Simulation summary

alpha-aluminum oxide, pair made of an Y-on-Al substitution and interstitial O (Y(Al)–O(i)), q = -1, S = 1/2, approximately C1 symmetry
functional: r2SCAN on HSE06 geometries
remark: this charge is never the stable one
net spin on all the Al atoms: -0.02 electrons
net spin on all the O atoms: 1.01 electrons
net spin on all the Y atoms: 0.01 electrons

ordered Hf0.5Zr0.5O2 in Pc, #7, pair made of an Al-on-Zr substitution and a N-on-O substitution (Al(Zr)–N(O)), polar orthorhombic phase, alternating Hf/Zr (001) layers, charge state -1, S = 1/2, O site coordinated by 1 Hf and 2 Zr (average distance 2.11 Å), approximately C1 symmetry
functional: DD-PBE0 on HSE06 geometries
net spin on all the Al atoms: 0.00 electrons
net spin on all the Hf atoms: 0.00 electrons
net spin on all the N atoms: 0.86 electrons
net spin on all the O atoms: 0.15 electrons
net spin on all the Zr atoms: -0.01 electrons

wurtzite AlN in P63mc, Pt on Al's site, charge +2, spin 1/2, about Cs symmetry
functional: DD-PBE0 on HSE06 geometries
net spin on all the Al atoms: 0.05 electrons
net spin on all the N atoms: 0.55 electrons
net spin on all the Pt atoms: 0.41 electrons

3C-silicon carbide, pair made of an Al-on-Si substitution and a C vacancy (Al(Si)–V(C)), 3C stacking, Q = 0 e, electron spin 1/2, symmetry ≈ Cs
functional: HSE06
net spin on all the Al atoms: 0.03 electrons
net spin on all the C atoms: 0.28 electrons
net spin on all the Si atoms: 0.69 electrons